Calculated properties

Formula; Space group; Functional; Shear modulus [GPa]; Young's modulus [GPa]
monoclinic BaGaBi2; C2/c, no. 15; r2SCAN+rVV10; 16; 42
rhombohedral RbMn4S8; R-3m, no. 166; r2SCAN; 13; 33
monoclinic LiBeN; P2_1/c, no. 14; r2SCAN; 71; 171
tetragonal TaFe3Ni12; P4/mmm, no. 123; r2SCAN; 106; 274
MnNi3Ge2; P63/mmc; r2SCAN; 57; 151
cubic MgPdIn; F-43m, no. 216; r2SCAN+rVV10; 19; 52
tetragonal ScMo; P4/nmm, no. 129; r2SCAN; 55; 139
orthorhombic Ca2HfO4; Pbca, no. 61; r2SCAN; 67; 173
rhombohedral BaNi12B6; R-3m, no. 166; LDA; 105; 267
Ti15TaS32; R-3m; r2SCAN; 35; 86
orthorhombic MgCoGa2; Cmcm, no. 63; r2SCAN; 37; 97
monoclinic Bi7RhSb24Se48; Cm, no. 8; r2SCAN+rVV10; 10; 26